1. Pr2O2Te (I4/mmm), O-on-Te antisite: DD-RSH-CAM (remark: 4f levels left out) transition level above valence band (+2/0) 0.84 eV, transition level below conduction band (+2/0) 1.83 eV
2. polar orthorhombic HfO2, migration of the Sc_Hf–V_Hf pair, q = -5: RPA+ on r2SCAN's orbitals (remark: The guest and the vacancy have formal charges of one sign, so they may repel, and be kept together only by the definition; The r2SCAN search in 96 sites also met a path whose top is at only about 2.2 eV; this method missed its lab check) migration barrier (along [0 0 1]) 2.81 eV